Simulation summary

## příbramite (copper antimony diselenide) (Pnma)
PBE results
formation energy: -0.2 eV/atom
experiment: formation enthalpy = -98.5 kJ/mol, or -0.255 eV/atom (298 K, EMF)

## Sr₂LaF₇ (Imm2)
r2SCAN results
formation energy: -4.3 eV/atom

## Y₂CoGa (Fm3̄m)
r2SCAN results
formation energy: -0.4 eV/atom

## CaNi₄Zn₂ (P4₂/mnm)
r2SCAN results
formation energy: -0.2 eV/atom

## Li₄Re₄O₇SeF₁₆ (Pma2), NSP calculation
r2SCAN+rVV10 results
formation energy: -2.4 eV/atom

## ThB₂C (R3̄m)
r2SCAN+rVV10 results
formation energy: -0.6 eV/atom

## Hf5Cd2Sn3B6 (R3m)
r2SCAN results
formation energy: -0.7 eV/atom

## RbBiRh₂O₆ (R3̄)
r2SCAN results
formation energy: -1.2 eV/atom

## Li₂RaBaH₆ (P6₃/mmc)
r2SCAN results
formation energy: -0.6 eV/atom

## ordered BaCd₀.₈Zn₁.₂O₃ (C2/m)
LDA results
formation energy: -2.0 eV/atom

## Th₃AsO₅ (C2/m)
r2SCAN+rVV10 results
formation energy: -3.7 eV/atom

## RbTlF₂ (P4/nmm)
r2SCAN+rVV10 results
formation energy: -2.3 eV/atom